DFT results

| Crystal | Space group | Case | Method | Primary knock-on atom (PKA) kinetic energy E$_k$ at a simulation time of 39.56 fs [eV] | Primary knock-on atom (PKA) kinetic energy E$_k$ at a simulation time of 58.49 fs [eV] | Primary knock-on atom (PKA) kinetic energy E$_k$ at a simulation time of 86.59 fs [eV] | Primary knock-on atom (PKA) kinetic energy E$_k$ at a simulation time of 133.3 fs [eV] | Primary knock-on atom (PKA) kinetic energy E$_k$ at a simulation time of 193.9 fs [eV] | Primary knock-on atom (PKA) kinetic energy E$_k$ at a simulation time of 289.72 fs [eV] |
|---|---|---|---|---|---|---|---|---|---|
| gallium(III) phosphide (GaP) | F$\bar{4}$3m | recoiling P atom, bonded to 4 Ga, 144-atom cell at 0 K, kicked along [-0.08 -1 -0.75], 33° from pointing at a bonded neighbour, on a line that passes 0.6 Å from the P atom 3.8 Å ahead, one trajectory after a recoil of 20.6 eV | r2SCAN molecular dynamics | 4.91 | 2.54 | 1.54 | 0.53 | 0.52 | 0.07 |